| compound | symmetry | case | observed | method | remark | result |
|---|---|---|---|---|---|---|
| ZrNbNi₂Si₄ | #47 | - | - | PBE | doubtful: it includes the strain energy of another functional's geometry | formation energy -0.2 eV per atom |
| calcite-type indium orthoborate | - | - | - | PBEsol | without LO-TO splitting | highest zone-center phonon 1226 cm⁻¹ |
| NaLaSeTe | #160 | - | - | PET-MAD-S 1.6 (machine-learned potential) | without LO-TO splitting | highest zone-center phonon 163 cm⁻¹ |
| SnSi₂ | #225 | - | - | rev-vdW-DF2 | doubtful: it includes the strain energy of another functional's geometry | energy relative to the I-4m2 structure 587.2 meV/atom |
| Li₂AuBi | #216 | - | a = 6.65 Å (fcc, 16 atoms per cell, sample contained a second phase, X-ray diffraction) | PBEsol | - | lattice constant a 6.689 Å; density 9.316 g/cm³; mean distance to the nearest neighbour 2.897 Å; shortest distance from Bi to its first shell of neighbours 2.897 Å; longest distance from Bi to its first shell of neighbours 2.897 Å |
| Ti3CrMo2N6 | P-6 | -0.75% biaxial strain in the (0001) plane | - | RPBE | - | magnetic moment 0.0 μB per atom |
| Fe₄Co₃Ni | #65 | +1.5% strain along [010], no Poisson relaxation | - | r2SCAN | - | computed band gap 0.0 eV |
| ordered Sn₀.₂₅Si₀.₂₅Ge₀.₅ | #122 | +1.5% (001) biaxial strain | - | PET-OMAD-S (machine-learned potential) | - | volume 25 Å³ per atom |